DFT results

- monoclinic BaSF in C2/m, No. 12: WC heat of formation -2.67 eV atom⁻¹
- rhombohedral MgZnSSe in R3m, No. 160: vdW-DF-C09 (remark: doubtful: it includes the strain energy of another functional's geometry) heat of formation -1.06 eV atom⁻¹
- tetragonal Pb2HfTiO6 in P4/mmm, No. 123: rSCAN (remark: doubtful: it includes the strain energy of another functional's geometry) heat of formation -2.71 eV atom⁻¹
- orthorhombic Ru4Cu3Ag2 in Imm2, No. 44: r2SCAN (remark: doubtful: it includes the strain energy of another functional's geometry) heat of formation 0.39 eV atom⁻¹
- Sc4PdPtAl2 in Pmm2: PBEsol heat of formation -0.71 eV atom⁻¹
- orthorhombic LuNiAl2 in Cmcm, No. 63: r2SCAN heat of formation -0.69 eV atom⁻¹
- MgSiAsP in P1, P1 order with 58% unlike pairs: r2SCAN heat of formation -0.47 eV atom⁻¹
- orthorhombic FeCo4Pt6Mn in Pmm2, No. 25: HSE06 (remark: doubtful: it relaxed to a cell whose proportions differ from the given one's by over 8%) heat of formation -0.57 eV atom⁻¹
- hexagonal TiZnSn in P63/mmc, No. 194: r2SCAN+D3(BJ)-ATM heat of formation -0.14 eV atom⁻¹
- tetragonal Cs2SF2Br4 in I4/mmm, No. 139: PET-MAD-S 1.6 (machine-learned potential) heat of formation -1.46 eV atom⁻¹
- TiMoReSe6 in Cm: PET-OMat-S (machine-learned potential) (remark: doubtful: it includes the strain energy of another functional's geometry) heat of formation -0.66 eV atom⁻¹
- tetragonal Hf2Zr2O in P4/mmm, No. 123: SCAN (remark: doubtful: it includes the strain energy of another functional's geometry) heat of formation -1.21 eV atom⁻¹
- tetragonal VPdN2 in I-42d, No. 122: PET-OMat-S (machine-learned potential) heat of formation -0.27 eV atom⁻¹
- cubic RuCrCoGa in F-43m, No. 216: LDA heat of formation -0.12 eV atom⁻¹
- monoclinic TeAsI in C2, No. 5: rev-vdW-DF2 heat of formation -0.20 eV atom⁻¹
- BaLaAlO4 in Imma: PBEsol heat of formation -2.92 eV atom⁻¹
- monoclinic TaNbAsP in Cm, No. 8: LAK (remark: doubtful: it includes the strain energy of another functional's geometry) heat of formation -0.78 eV atom⁻¹
- orthorhombic Ga2AlN2As in Imm2, No. 44: r2SCAN heat of formation -0.49 eV atom⁻¹
- monoclinic Ti4Ru3Cu in C2/m, No. 12: BEEF-vdW (remark: doubtful: it includes the strain energy of another functional's geometry) heat of formation -0.56 eV atom⁻¹
- tetragonal Sc4CoCu3 in P4/mmm, No. 123: PBEsol heat of formation -0.29 eV atom⁻¹
- orthorhombic RbNa2Bi in Pmmn, No. 59: MACE-MPA-0 (machine-learned potential) heat of formation -0.37 eV atom⁻¹
- tetragonal NiAg7 in I4/mmm, No. 139: optB86b-vdW heat of formation 0.08 eV atom⁻¹
- orthorhombic YFeSi in Pnma, No. 62: HSE06 heat of formation -0.12 eV atom⁻¹
- monoclinic In3BN2As2 in Cm, No. 8: vdW-DF-cx (remark: doubtful: it includes the strain energy of another functional's geometry) heat of formation -0.03 eV atom⁻¹
- monoclinic Mn2Au4Ag3 in C2/m, No. 12: PET-OMat-S (machine-learned potential) heat of formation -0.05 eV atom⁻¹
- FeHf2Si2 in P4/mbm: OFR2 (remark: doubtful: it includes the strain energy of another functional's geometry) heat of formation -0.69 eV atom⁻¹
- monoclinic ordered Zn0.75Cd0.25Se in Cm, No. 8: PET-OMat-S (machine-learned potential) heat of formation -0.67 eV atom⁻¹
- hexagonal ZrNiGa in P-62m, No. 189: WC (remark: doubtful: it includes the strain energy of another functional's geometry) heat of formation -0.70 eV atom⁻¹
- monoclinic SbAlO3 in Cm, No. 8: MACE-MPA-0 (machine-learned potential) heat of formation -2.21 eV atom⁻¹
- tetragonal Hf3MoC4 in I4/mmm, No. 139: PET-MAD-S 1.6 (machine-learned potential) heat of formation -0.82 eV atom⁻¹
- cubic TiCoCuIr in F-43m, No. 216: r2SCAN (remark: doubtful) heat of formation -0.24 eV atom⁻¹
- monoclinic Cu4Ba2SrCaBi4 in C2/m, No. 12: r2SCAN heat of formation -0.64 eV atom⁻¹